Task: estimate the PBEsol (partly with r²SCAN force constants) + T-matrix and Boltzmann transport result for Sn on Ga's site in α-Ga2O3 in R-3c (charge +1, no free-carrier scattering, 1e20 defects/cm³, averaged over directions) (remark: the same calculation in r2SCAN missed its lab check on dopants that give free carriers; the defect's scattering is probably a little low).
Answer: LTC at 300 K with a 20 nm boundary MFP 5.55 W/(m·K), LTC at 300 K with a 100 nm boundary MFP 8.49 W/(m·K) and LTC at 300 K with a 1000 nm boundary MFP 12.4 W/(m·K)

Q: What does r²SCAN + T-matrix and Boltzmann transport give for Co on Si's site in 4H-SiC in P63mc (4H polytype, hexagonal (h) Si site, charge +1, no free-carrier scattering, 1e20 defects/cm³) (remark: this method missed its lab check on dopants that give free carriers; the defect's scattering is probably a little low)?
A: The phonon thermal conductivity normal to the c-axis at 300 K is 243 W/(m·K) and the lattice thermal conductivity along the c axis at 300 K is 215 W/(m·K).